First-principles data

2H-AlN, Y atom occupying an Al lattice site paired with a N vacancy, charge -2, spin 1/2, about Cs symmetry, nucleus: N with 4 Al at 1.86 to 1.99 Å, 3.53 Å from the atom with the most spin, mean of 2 alike / DD-PBE0 on HSE06 geometries (remark: the sign means little, as η is near 1) / quadrupolar coupling constant C_Q for nitrogen-14 -0.27 MHz